{"compound": "Rh(CH2CHCH2)(CO)2 on the (211) surface of rhodium precovered with 7.5 CO species per nm²", "system": "simulation cell of 1.07 nm² in the surface plane", "method": "rev-vdW-DF2", "remark": "the layer rearranges into a higher form than its reference, and a lower one may exist", "shortest bond from adsorbate Rh to surface Rh [Å]": 2.61, "nearest surface Rh distance from adsorbate C [Å]": 2.02, "longest carbon-carbon bond length in the adsorbate [Å]": 1.44, "max. Rh-C bond length (adsorbate) [Å]": 2.15, "length of the C–O bond in the adsorbed state [Å]": 1.17}